Q: What does r2SCAN+SOC give for BaSn2O3 (space group C2/c)?
A: The intrinsic carrier density at 900 K is 4.6e+16 per cm³.

Q: What does DFT (r2SCAN) give for Pb3(IO3)2Cl4 (space group C2/c)?
A: The vibrational Helmholtz energy A_vib at 50 K is 41 meV atom⁻¹, the vibrational Helmholtz energy A_vib at 100 K is 35 meV atom⁻¹, the vibrational Helmholtz energy A_vib at 200 K is 13 meV atom⁻¹, the vibrational Helmholtz energy A_vib at 298 K is -19 meV atom⁻¹, the vibrational Helmholtz energy A_vib at 600 K is -157 meV atom⁻¹ and the vibrational Helmholtz energy A_vib at 1000 K is -397 meV atom⁻¹.

Task: estimate the DFT (r2SCAN) result for Ca3CrN3 (space group Cmcm) (evaluated at temperature T = 600 K).
Answer: frequency at which the normalised accumulated lattice thermal conductivity for 100 nm crystallites reaches 50% 105 cm^-1 and frequency at which the normalised accumulated lattice thermal conductivity for 100 nm crystallites reaches 90% 241 cm^-1

Task: estimate the DFT (r2SCAN) result for InGa3N4 (space group P-43m) (remark: signs depend on the cell's orientation).
Answer: piezoelectric stress coefficient e14 0.44 C m⁻²

Q: What does DFT (r2SCAN) give for tetragonal tungsten bronze Ba3Ta5O15 (remark: has imaginary modes; without LO-TO splitting)?
A: The highest Γ-point phonon frequency is 849 cm^-1.

Q: What does r2SCAN+rVV10 give for SrBr2 (space group Pnma) (evaluated at temperature T = 300 K)?
A: The median mean free path of heat carriers is 22 nm, the median heat-carrier speed is 1.5 km s⁻¹ and the median phonon lifetime (heat-carrying modes) is 13 ps.

Q: What does r2SCAN+SOC give for electrons in Y3ScO6 (space group R-3)?
A: The maximum power factor divided by relaxation time at 300 K is 7.6 ×10¹⁰ W/(m K² s), the maximum power factor divided by relaxation time at 600 K is 16 ×10¹⁰ W/(m K² s) and the maximum power factor divided by relaxation time at 900 K is 22 ×10¹⁰ W/(m K² s).

Q: What does r2SCAN+SOC give for positive charge carriers (holes) in Bi4Te5Se (space group C2/m) (remark: The undoped crystal's own electrons and holes change the coefficient by 10 μV/K or more up to 10²¹ per cm³ at 300 K, up to 10²¹ at 600 K and up to 10²¹ at 900 K, and the second set's often at heavier doping and lower temperature too. Those values, of which some even have their sign reversed, hang on the overlap, and on giving electrons and holes the same relaxation time. r2SCAN can close a real gap. HSE06 gives these bands no gap)?
A: The absolute Seebeck coefficient S(T = 900 K) at doping level N = 1e+18 cm⁻³ is -48 μV K⁻¹, the absolute Seebeck coefficient S(T = 900 K) at doping level N = 1e+19 cm⁻³ is -47 μV K⁻¹, the absolute Seebeck coefficient S(T = 900 K) at doping level N = 1e+20 cm⁻³ is -43 μV K⁻¹ and the absolute Seebeck coefficient S(T = 900 K) at doping level N = 1e+21 cm⁻³ is 1 μV K⁻¹.

Q: What does HSE06+SOC give for positive charge carriers (holes) in melilite-type Ba2MgGe2O7 (remark: The holes are so heavy that they may hop rather than move in bands, which the calculation assumes)?
A: The absolute Seebeck coefficient S(T = 300 K) at doping level N = 1e+18 cm⁻³ is 790 μV K⁻¹, the absolute Seebeck coefficient S(T = 300 K) at doping level N = 1e+19 cm⁻³ is 591 μV K⁻¹, the absolute Seebeck coefficient S(T = 300 K) at doping level N = 1e+20 cm⁻³ is 393 μV K⁻¹ and the absolute Seebeck coefficient S(T = 300 K) at doping level N = 1e+21 cm⁻³ is 193 μV K⁻¹.

Task: estimate the r2SCAN+U result for Rb2CrF6 (space group Fm-3m) (remark: without LO-TO splitting).
Answer: highest Γ-point phonon frequency 609 cm^-1

Task: estimate the r2SCAN and r2SCAN+rVV10 result for Ge(SO4)2 (space group C2/c).
Answer: low-frequency dielectric constant 4.4

Task: estimate the HSE06+SOC result for electron transport in chalcopyrite MgSiAs2.
Answer: peak thermoelectric power factor per relaxation time at 300 K for a thermopower magnitude of 100 μV/K or more 2.4 ×10¹⁰ W/(m K² s), peak thermoelectric power factor per relaxation time at 600 K for a thermopower magnitude of 100 μV/K or more 19 ×10¹⁰ W/(m K² s) and peak thermoelectric power factor per relaxation time at 900 K for a thermopower magnitude of 100 μV/K or more 50 ×10¹⁰ W/(m K² s)

Q: What does r2SCAN+U give for MgMnGa2O6 (space group R3) (evaluated at temperature T = 600 K)?
A: The lattice contribution to the thermal conductivity is 5.5 W/mK, the lattice thermal conductivity κ_pure of isotopically pure material is 5.6 W/mK, the κL at 100 nm grain size is 4.0 W/mK, the phononic thermal diffusivity is 1.4 mm²/s, the constant-volume volumetric heat capacity ρc_v is 3.93 MJ/(m³ K) and the heat-capacity-weighted mean anharmonic linewidth relative to frequency (%) is 3.3.

Q: What does DFT (r2SCAN) give for SrCaMgSi2O7 (space group P21)?
A: The powder d_eff is 0.11 pm/V, the largest nonlinear optical coefficient d with fundamental and second harmonic polarised in the same direction is 0.19 pm/V and the Miller's rule coefficient Δ is 0.022 pm/V.

Task: estimate the DFT (r2SCAN) result for Si 2p core-level photoemission in MgSiAsP (space group Cc) (reference: silicon, in space group 227).
Answer: binding energy relative to the valence band maximum 99.67 eV, core-level shift 0.88 eV, initial-state term of the binding energy shift ΔEB 0.73 eV and final-state contribution to the CLS 0.15 eV

Q: What does HSE06+SOC give for electron transport in Bi2(SeO3)2(SeO4) (space group C2/c)?
A: The absolute Seebeck coefficient S(T = 900 K) at doping level N = 1e+18 cm⁻³ is -787 μV K⁻¹, the absolute Seebeck coefficient S(T = 900 K) at doping level N = 1e+19 cm⁻³ is -588 μV K⁻¹, the absolute Seebeck coefficient S(T = 900 K) at doping level N = 1e+20 cm⁻³ is -390 μV K⁻¹ and the absolute Seebeck coefficient S(T = 900 K) at doping level N = 1e+21 cm⁻³ is -199 μV K⁻¹.